Formula, Case, Functional, Remark, Result
reaction Si3H8* → SiH3SiH2* + SiH3* on Co/Si-terminated CoSi(100) precovered with 1.9 (EtCp) per nm², supercell area of 1.56 nm², harmonic transition-state theory on rev-vdW-DF2, this method missed its lab check on clean surfaces' barriers; it may split as it lands, log10 k_fwd (s⁻¹) at 200 °C 8.3; log10 k_fwd (s⁻¹) at 300 °C 9.1; log10 k_fwd (s⁻¹) at 400 °C 9.6
the reaction CH3OH* → CH3* + OH* on Mo(110) precovered with 1.7 C6H6 per nm², 1.75 nm² cell, harmonic transition-state theory on RPBE//rev-vdW-DF2, the program warned about an electronic state, "log10 k_fwd (s⁻¹) at 200 °C 4.6; log10 k_fwd (s⁻¹) at 300 °C 6.2; log10 k_fwd (s⁻¹) at 400 °C 7.4; common logarithm of the rate constant of the back reaction in s⁻¹ per site, at 300 °C and unit coverages -6.8"
decomposition of adsorbed Rh(acac)3 to adsorbed Rh(acac)2 and adsorbed acetylacetonate on the rhodium (111) surface precovered with 23.5 boron atoms per square nanometer, "1.57 nm² cell, acac: acetylacetonate", harmonic transition-state theory on RPBE//rev-vdW-DF2, "the surface itself rearranges; the layer has a lower arrangement that the search missed; the search may have missed a lower arrangement of the layer; DFT didn't follow the whole path; may be too fast, as any rise to the separated fragments isn't counted; the reactant is unbound in this method, so this means little", log10 k_fwd (s⁻¹) at 200 °C -3.1; log10 k_fwd (s⁻¹) at 300 °C -0.3; log10 k_fwd (s⁻¹) at 400 °C 1.7
loss of one CH3CH(CH2)CH3 ligand from Al(CH3CH(CH2)CH3)2(Cp)* to give Al(CH3CH(CH2)CH3)(Cp)* and CH3CH(CH2)CH3* on the Al/Rh termination of RhAl(110), -, harmonic transition-state theory on rev-vdW-DF2, "this method missed its lab check on barriers; an adsorbate's ring lies on the surface, and has nearly left its metal", "log10 k_fwd (s⁻¹) at 200 °C 7.6; log10 k_fwd (s⁻¹) at 300 °C 8.3; log10 k_fwd (s⁻¹) at 400 °C 8.9; common logarithm of the rate constant of the back reaction in s⁻¹ per site, at 300 °C and unit coverages 6.3"
the reaction CH3CH2OH* → CH3CHOH* + H* on Ir(111) precovered with 2.9 PF3 per nm², 1.03 nm² cell, harmonic transition-state theory on RPBE//rev-vdW-DF2, -, "log10 k_fwd (s⁻¹) at 200 °C 5.1; log10 k_fwd (s⁻¹) at 300 °C 6.5; log10 k_fwd (s⁻¹) at 400 °C 7.5; common logarithm of the rate constant of the back reaction in s⁻¹ per site, at 300 °C and unit coverages 7.3"
Al(N(CH3)2)3I(a) → Al(N(CH3)2)3(a) + I(a) on Al-terminated D0_23-type ZrAl3(110), -, harmonic transition-state theory on optB88-vdW//rev-vdW-DF2, the same calculation in rev-vdW-DF2 missed its lab check on barriers, "log10 k_fwd (s⁻¹) at 200 °C 6.2; log10 k_fwd (s⁻¹) at 300 °C 7.4; log10 k_fwd (s⁻¹) at 400 °C 8.1; common logarithm of the rate constant of the back reaction in s⁻¹ per site, at 300 °C and unit coverages 2.1"
the reaction RuOF4* → RuF4* + O* on Ru(0001) precovered with 4.9 C2H5 per nm², 1.02 nm² cell, harmonic transition-state theory on r2SCAN+rVV10//rev-vdW-DF2, "the same calculation in rev-vdW-DF2 missed its lab check on clean surfaces' barriers; the layer has a lower arrangement that the search missed; the saddle has no imaginary mode on a rigid slab; the search may have missed a lower arrangement of the layer; may be too fast, as any rise to the separated fragments isn't counted", log10 k_fwd (s⁻¹) at 200 °C 10.1; log10 k_fwd (s⁻¹) at 300 °C 10.6; log10 k_fwd (s⁻¹) at 400 °C 10.9
bond scission in adsorbed SiClI2 yielding SiClI* + I* on the Ni/Si termination of NiSi(010) (Miller indices for b < a < c), -, harmonic transition-state theory on rev-vdW-DF2, "this method missed its lab check on barriers; the barrier may be too low, as DFT didn't follow the whole path", "log10 k_fwd (s⁻¹) at 200 °C 12.0; log10 k_fwd (s⁻¹) at 300 °C 12.1; log10 k_fwd (s⁻¹) at 400 °C 12.1; common logarithm of the rate constant of the back reaction in s⁻¹ per site, at 300 °C and unit coverages 4.0"